First-principles data

compound, symmetry, functional, volume [Å3/atom]
Cd₃HgS₃Se, P4/mmm, DFT-LDA, 19.8
CaS₂O₇, P1̄, GGA-PBEsol, 16.8
Zr₃Nb₃Ir₂, Pmm2, GGA-PBEsol, 17.8
Tl₂NbO₃F, I4mm, LAK, 17.6